| formula | space group | theory | remark | result | lab value |
|---|---|---|---|---|---|
| NH4SF3 | C2/m | r2SCAN+D4 | - | E_form -1.0 eV per atom | - |
| H30Si14C6O25 | R-3 | r2SCAN+rVV10 | - | average volume per atom 15 A^3/atom | - |
| ScPtCu | P4/nmm | r²SCAN | - | E_form -0.8 eV per atom | - |
| LaB3O6 | R3 | r²SCAN | - | ρ 5.08 g/cm^3; crystal binding energy relative to isolated atoms 6.91 eV per atom | LaB3O6 (C2/c): density = 4.219 g/cm³ (single crystal, calculated from X-ray cell) |
| Cs2KMoF6 | Fm-3m | r²SCAN | the magnetic order is undecided | maximum local magnetic moment 1.71 μ_B; μ_0M_s 0.00 T; ferromagnetic stabilization energy relative to the lowest competing magnetic order 0.0 meV per magnetic atom | - |
| RbLi4F5 | P4/nmm | r2SCAN0 | - | net magnetization 0.0 μ_B/atom | - |
| CsPaSe3 | Pm-3m | PBEsol | - | proportion of the expansion from γ > 0 modes offset by γ < 0 modes at 300 K in PBEsol 42 % | - |
| MoS3 | Im-3 | PBE | - | ρ 4.29 g/cm^3; decomposition energy (negative if stable) 320 meV/atom; crystal binding energy relative to isolated atoms 4.22 eV per atom; electronic DOS g(EF) 0.20 per eV per atom | - |